DFT results

crystal, symmetry, system, method, remark, result
wurtzite GaN, -, "missing Ga atom paired with Si at the Ga position, spin-polarized, total moment 1 μB at charge state -1 and 0 μB at charge state -2", DD-r²SCAN + one-dimensional multiphonon theory with HSE06 coupling, "such values missed their lab check badly, and real capture can be far faster", "electron trapping cross-section at 300 K, direct multiphonon mechanism, trap charge -1 before capture 3.5e-21 cm²"
4H-SiC, -, "missing Si atom paired with Mg at the Si position, Si_h–Si_k site pair, M(q = -2) = 2 μ_B, M(q = -3) = 3 μ_B", HISS + one-dimensional multiphonon theory with HSE06 coupling, "the same atoms are lower as another defect; the spin is unsure; may be a broken-symmetry spin state; the pair isn't bound at some charges; other routes probably dominate; such values missed their lab check badly, and real capture can be far faster", "electron trapping cross-section at 300 K, direct multiphonon mechanism, trap charge -2 before capture 6.6e-24 cm²"
diamond cubic Si, Fd-3m, "Pt on Si's site next to interstitial C, net spin 0 μB at charge 0 and 1 μB at charge -1, in a metastable form at charge 0", HISS + one-dimensional multiphonon theory with HSE06 coupling, "the same atoms are lower as another defect; a lower electronic state was found; the carrier changes its orbital on the way; from an extrapolated curve; near or past the s-wave limit, so it only shows fast capture; such values missed their lab check badly, and real capture can be far faster", hole capture cross section by direct multiphonon emission at 300 K for the defect in charge state -1 3.4e-14 cm²